r2SCAN+U+rVV10 run on Bi17W3O34 [P1] finished: bulk modulus = 60 GPa
r2SCAN+rVV10 run on B2CS [I-42d] finished: magnetic moment = 0.00 μB/atom
the bands' velocities (r2SCAN, with PBEsol's spin-orbit correction) run on Ta2ReB2 [P4/mbm] finished: plasma energy in r2SCAN, with any correction for spin-orbit coupling = 4.00 eV
r2SCAN with the coupling to phonons run on Sc2ZnS [Cmcm] finished: Sommerfeld coefficient γ in r2SCAN, with any correction for spin-orbit coupling = 8.40 mJ/(mol K²)
DFT (r2SCAN) run on Nb4SiC3 MAX phase, (10-12) slab finished: work function = 3.60 eV
r2SCAN+rVV10 run on BaAu5 [P6/mmm] finished: magnetic moment = 0.00 μB/atom
hybrid DFT (HSE06) run on Sc2GeTe4 [C2/m] finished: calculated least direct gap = 1.56 eV, density = 5.36 g/cm³, energy above competing phases = 43 meV/atom
r2SCAN+rVV10 run on LaSbS3 [P2_1/c] finished: density = 4.61 g/cm³, energy above competing phases = 36 meV/atom, cohesive energy = 4.64 eV/atom